Simulation summary

CNCl (Pmmn) by CCSD(T) on pairs of molecules (with Hartree-Fock, MP2 and D4 for the rest) => lattice energy by CCSD(T) 43.5 kJ/mol